At the CCSD(T)//ωB97X-D3(BJ) level, electron-impact cracking of Ta(OH)4 gas to Ta(OH)3⁺ + OH + 2e⁻ (remark: not checked against measurements) shows a thermochemical threshold Eth(0 K) of 10.68 eV.